La₂VAgN (space group P4/mmm, No. 123) by r2SCAN -> magnetic moment per atom 0.47 Bohr magnetons per atom
C₁₀H₆N₄O₄ (space group P2₁/c, No. 14) by HSE06 -> calculated band-gap energy 3.09 eV
Li₃DySb₂ (space group P3̄m1, No. 164) by r2SCAN -> volume-normalised absorption cross-section of a small spherical particle in water over 400–700 nm 10 μm²/μm³, volume-normalised absorption cross-section of a small spherical particle in water over 700–1350 nm 1.5 μm²/μm³
C13H13FO4S (space group P-1) by r2SCAN+rVV10 -> E_hull 243 meV per atom, cohesive energy per atom 4.87 eV per atom, density ρ 1.52 g/cm³
MnIn2SbSe6 (space group C2/c) by HSE06 -> calculated band-gap energy 0.00 eV
FrLiZnSe₂ (space group I4̄m2, No. 119) by r2SCAN+rVV10 -> electron band mass 0.20 m₀
europium orthotantalate (space group P2/c, No. 13) by r2SCAN -> electron band mass 33.00 m₀
LaCuZnAs₂ (space group P3m1, No. 156) by r2SCAN -> mean Bader atomic volume of lanthanum 21.8 Å3, mean Bader atomic volume of copper 15.6 Å3, mean Bader atomic volume of zinc 15.0 Å3, mean Bader atomic volume of arsenic 26.7 Å3
Na3CrH6 (space group R-3) by r2SCAN -> magnetic moment per atom 0.30 Bohr magnetons per atom
ZnMn₂O₈ (space group P3̄, No. 147) by r2SCAN+rVV10 -> volume 13.3 Å³ per atom
Zr₄NiAg (space group P4/mcc, No. 124) by r2SCAN -> average QTAIM charge of Zr 0.72 e, average QTAIM charge of Ni -1.65 e, average QTAIM charge of Ag -1.25 e
Ti₃Zn (space group Pmmn, No. 59) by r2SCAN -> reflectance (λ = 450 nm) 55 %, reflectance (λ = 550 nm) 57 %, reflectance (λ = 633 nm) 58 %, reflectance (λ = 650 nm) 58 %
C₂₄H₃₄N₄NiS₄ (space group P1̄, No. 2) by r2SCAN+rVV10 -> average QTAIM charge of N -1.18 e, average QTAIM charge of H 0.04 e, average QTAIM charge of Ni 0.56 e, average QTAIM charge of C 0.13 e, average QTAIM charge of S -0.09 e
LiGd₃S₄ (space group Pm3̄m, No. 221) by r2SCAN -> heat of formation -2.20 eV per atom
C₁₀H₁₂N₂OS₂ (space group P1̄, No. 2) by r2SCAN+SOC -> SOC-induced valence-band spin splitting 0.00 meV, valence-band spin-splitting strength α_v 0.00 eV Å, SOC-induced conduction-band spin splitting 0.00 meV, spin-splitting parameter α of the conduction band 0.00 eV Å
Rb3K2NaBr6 (space group C2/m) by r2SCAN+rVV10 -> average QTAIM charge of Rb 0.83 e, average QTAIM charge of K 0.84 e, average QTAIM charge of Na 0.89 e, average QTAIM charge of Br -0.84 e